Calculated properties

## In2Po5 (space group C2/m), sheet, 1 layer
HSE06+D3 results
calculated smallest direct gap: 1.696 eV